Simulation summary

According to HSE06, HgZnSe$_{2}$ (Pmc2$_{1}$) has a heat of formation of -0.58 eV/atom. At the r2SCAN+rVV10 level, Ni$_{3}$Zn$_{3}$Ga (R-3m) shows a calculated electronic band gap of 0.00 eV. According to r2SCAN+SOC, BaCu$_{2}$Sn (R-3m) (on the lattice of BaAu2Sn) has an electronic density of states near the Fermi level (within about 0.2 eV) of 0.303 states/eV per atom and a ⟨v$_{F}$⟩ of 6.425 10⁵ m/s. At the LAK level, IrAsTe (P2$_{1}$3) shows a heat of formation of -0.47 eV/atom.